Calculated properties

We ran DFT (r2SCAN) on Ba$_2$LuSbO$_6$(100) surface in No. 225 and found that its surface formation energy is 1.2 J m-2.
We ran r2SCAN+rVV10 on Bi$_4$Sb$_3$Te(20$\bar{1}$) surface in No. 6 and found that its surface formation energy is 0.4 J m-2.
We ran DFT (r2SCAN) on the (10$\bar{1}$2) surface plane of barium strontium niobium oxide (Ba$_3$SrNb$_2$O$_9$) in No. 164 (remark: may be polar) and found that its surface formation energy is 1.1 J m-2.
When ordered In$_{0.5}$Al$_{0.5}$Bi(110) surface in No. 122 is calculated with DFT (PBEsol), the surface formation energy is 0.4 J m-2.
When the (130) surface plane of yttrium magnesium germanide (Y$_2$MgGe$_2$) in No. 65 is calculated with DFT (r2SCAN), the surface formation energy is 1.0 J m-2.
We ran DFT (r2SCAN) on the (11$\bar{2}$8) surface plane of samarium nickel phosphide (SmNiP) in No. 194 (non-spin-polarized) and found that its surface formation energy is 1.4 J m-2.
We ran r2SCAN+rVV10 on the (011) surface of Na2PdBr6 in P21/c and found that its surface formation energy is 0.2 J m-2.
When Sr$_2$CuGaO$_3$S(203) surface in No. 129 is calculated with DFT (r2SCAN), the surface formation energy is 0.9 J m-2.
When ZnIn$_2$TeS$_3$(0001) surface in No. 156 is calculated with r2SCAN+rVV10, the surface formation energy is 0.2 J m-2.
We ran r2SCAN+rVV10 on intermetallic MgPdIn$_3$(001) surface in No. 107 and found that its surface formation energy is 0.6 J m-2.
We ran DFT (r2SCAN) on the (112) surface of SrCu2Si2 in I4/mmm and found that its surface formation energy is 1.0 J m-2.
When the (20-21) surface of Ba3InRu2O9 in P63/mmc is calculated with DFT (r2SCAN) (remark: may be polar), the surface formation energy is 1.0 J m-2.